Computed values

With RPBE, we obtain for Zn at the Σ11 (113)[1-10] symmetric tilt grain boundary in fcc Al (1.08 solute atoms per nm²) (remark: the same calculation in r2SCAN missed its lab check) a strongest-binding-site segregation energy, relative to the most stable site in bulk Al (negative if bound) of -0.06 eV.